Computed values

With DFT (r2SCAN), we obtain for the (110) surface of rock-salt TiN [Fm-3m] (4.5 Å film) a density of states at the Fermi level of 0.484 states/eV per atom.
Calculations on bismuth oxytelluride [I4/mmm] with DFT-PBE yield a density of states at the Fermi level of 0.028 states/eV per atom.
With DFT-PBEsol, we obtain for Co2NiSi6(100) surface [I4/mmm] (3.8 Å thick film) a density of states at the Fermi level of 0.469 states/eV per atom.
With DFT-PBEsol, we obtain for HfGa2-type TiAl2(001) surface (12.1 Å thick film) a density of states at the Fermi level of 0.385 states/eV per atom.
With DFT (r2SCAN), we obtain for Si2CGe [R3m] a density of states at the Fermi level of 0.158 states/eV per atom and a mean Fermi velocity of 6.408 10⁵ m/s.
Calculations on γ-TiCu(001) surface (11.7 Å thick film) with DFT (LDA) yield a density of states at the Fermi level of 1.249 states/eV per atom.
With DFT (LDA), we obtain for AuCuAl4(110) surface [Cmme] (4.4 Å thick film) (remark: doubtful) a density of states at the Fermi level of 0.753 states/eV per atom.
Calculations on Cu4Al [R-3m] with DFT-PBE (remark: doubtful) yield a density of states at the Fermi level of 0.293 states/eV per atom.